Ta substituting for Ti in Ti2VMo2 [R-3m] (1 in 14) was studied in BLYP, where its density of states N(E) averaged over approximately E_F ± 0.4 eV equals 1.228 states/eV per atom.
Within r2SCAN+rVV10+SOC, substitutional Pb on the Ge site (Pb(Ge)) (site 1 of 2) in tetragonal Ge5 Te1 Y8 [#82] (substitution level 1/10) is found to have a density of states N(E) averaged over approximately E_F ± 0.4 eV of 0.672 states/eV per atom.
Within r2SCAN, tetragonal Al2 Ir2 Ni1 Ru3(110) surface [#123] (3.9 Å thick film) is found to have a surface energy per unit area of 2.71 J/m².
Within optB88-vdW, HfCu2Al [P63/mmc] is found to have a density of states N(E) averaged over approximately E_F ± 0.4 eV of 0.365 states/eV per atom.
Within PBEsol, orthorhombic Mn2 Rh3 Si1(010) surface [#65] (18.9 Å thick film) is found to have a density of states N(E) averaged over approximately E_F ± 0.2 eV of 0.502 states/eV per atom, a degree of spin polarisation around E_F of 40.01 % and a largest atomic spin magnetic moment of 3.981 μB.
A film with its surfaces parallel to the (10-10) planes of In1 Sc1 Te2 (≈11-Å-thick layer with the outermost In substituted by Tl, indices in the ordered crystal's lattice basis) was studied in PBEsol, where its density of states N(E) averaged over approximately E_F ± 0.2 eV equals 0.360 states/eV per atom.
Within vdW-DF2, La3YPtCu3 [Pmm2] is found to have a mean atomic volume of 26.0 Å³/atom.
Within HSE06, substitutional Cd on the In site (Cd(In)) in tetragonal Ag2 Au1 In1 [#119] (substitution level 1/8) is found to have a density of states N(E) averaged over approximately E_F ± 0.4 eV of 0.276 states/eV per atom.